crystal & space group & case & method & remark & result \\
\hline
extra Ni atom in amorphous SiOₓ with x = 1.75 & - & charge 0, mean over cells' lowest sites & DFT-r2SCAN & not checked against measurements; the glass is a bond-switching model & insertion energy relative to bulk Ni 2.11 eV; insertion energy relative to an isolated Ni atom -2.48 eV \\
interstitial In solute atom in hydrogenated amorphous silicon carbonitride SiCN:H (21% H) & - & charge +3, Fermi level at mid-gap, mean over cells' lowest sites & HSE06 on r2SCAN geometries & not checked against measurements; the glass is a bond-switching model; the guest binds to a flaw of the glass in some cells; the glass settled further in some cells & insertion energy relative to an isolated In atom 1.43 eV \\
rhenium & P6_3/mmc & substitutional Ca (CaRe) & RPBE on r2SCAN geometries & not checked against measurements; may not be converged with the cell's size & heat of solution of Ca from bulk calcium 4.11 eV \\
GeO2 glass & - & one Ar atom, at one cell's lowest site, centred 2.97 Å from the nearest atom of the undisturbed glass, closest contact Ar to O 3.08 Å & r2SCAN+rVV10 & not checked against measurements; a learned potential made the glass & incorporation energy relative to the isolated gas species (negative if bound) -0.23 eV; zero-point vibrational energy (ZPVE) correction to the solution energy 0.01 eV \\
single interstitial Rh atom in a-CaMgSi2O6 & - & charge -1, Fermi level at mid-gap, mean over cells' lowest sites & DFT-r2SCAN & not checked against measurements; a learned potential made the glass & insertion energy relative to bulk Rh 3.42 eV; insertion energy relative to an isolated Rh atom -1.99 eV \\
single interstitial Hf atom in a-Ni60Nb40 & - & relaxed from the largest voids, mean over sites & DFT-r2SCAN & not checked against measurements; a learned potential made the glass & insertion energy relative to bulk Hf 0.66 eV; transition-state solution energy for the easiest hop, relative to bulk hafnium 2.52 eV \\
single interstitial Be atom in a-Ni55W45 & - & relaxed from the largest voids, mean over sites & DFT-r2SCAN & not checked against measurements; a learned potential made the glass & insertion energy relative to bulk Be -0.50 eV; transition-state solution energy for the easiest hop, relative to bulk beryllium 0.79 eV \\
zirconium nitride & Fm-3m & Pd at the N position (PdN) & optB86b-vdW on r2SCAN geometries & not checked against measurements & defect formation energy of dissolved Pd, chemical potentials set by bulk Pd and N2 6.03 eV \\
an extra Ti atom in hydrogenated amorphous silicon carbonitride (SiCN:H) with 21% H & - & charge +3, Fermi level at mid-gap, mean over cells' lowest sites & r2SCAN+rVV10 on r2SCAN geometries & not checked against measurements; the glass is a bond-switching model; the guest binds to a flaw of the glass in some cells; the glass settled further in some cells & insertion energy relative to bulk Ti 1.33 eV; insertion energy relative to an isolated Ti atom -3.54 eV \\
nickel monosilicide & Pnma & Ir interstitial (Ir_{i}) & optB86b-vdW on r2SCAN geometries & not checked against measurements; it pushes an atom of Ni off its site & heat of solution of Ir from bulk iridium 0.31 eV \\
tungsten mononitride & Pm-3m & La at the W position (LaW) & optB86b-vdW on r2SCAN geometries & not checked against measurements & dissolution energy of La with elemental bulk La and W as reference states 3.89 eV \\
MoC & P-6m2 & Au on C's site & optB86b-vdW on r2SCAN geometries & not checked against measurements & solution energy of Au relative to bulk Au and diamond 8.40 eV \\
VN & P-6m2 & interstitial Mo & optB86b-vdW on r2SCAN geometries & not checked against measurements; it pushes an atom of V off its site & heat of solution of Mo from bulk molybdenum 10.36 eV \\
trinickel silicide & Pm-3m & Ir at the Si position (IrSi) & DFT-r2SCAN & not checked against measurements & dissolution energy of Ir with elemental bulk Ir and Si as reference states 3.00 eV \\
single interstitial Ca atom in a-Si2N2O & - & charge +2, Fermi level at mid-gap, mean over cells' lowest sites & HSE06 on r2SCAN geometries & not checked against measurements; a learned potential made the glass; the guest binds to a flaw of the glass in some cells & insertion energy relative to an isolated Ca atom -3.48 eV \\
amorphous MgAl2O4 & - & one Ne atom, at one cell's lowest site, centred 2.49 Å from the nearest atom of the undisturbed glass, closest contact Ne to Mg 2.50 Å & r2SCAN+rVV10 & not checked against measurements; a learned potential made the glass & incorporation energy relative to the isolated gas species (negative if bound) 0.02 eV; zero-point vibrational energy (ZPVE) correction to the solution energy 0.03 eV \\